Computed values

According to hybrid DFT (HSE06), In5GaPSb2As3 (space group #8) (remark: doubtful: it includes the strain energy of another functional's geometry) has a formation energy referenced to the Cm phases of In5GaPSb5 and In5GaPAs5 of 12.00 meV/atom.